DFT results

Task: estimate the r2SCAN+rVV10 result for tetragonal Nb₄O₅ (101) on a trigonal Ti₃O (10-11) substrate.
Answer: work of interfacial separation 3.68 J/m^2, shortest distance across the interface 1.94 angstrom and Φ(Nb₄O₅) − Φ(Ti₃O) 0.58 eV

Task: estimate the r²SCAN result for a film of crystalline Ti₃AlC₄ on Al₂O₃, with 4.5 interfacial O atoms per nm² (remark: a learned potential made the glass).
Answer: separated-electrode WF 4.567 eV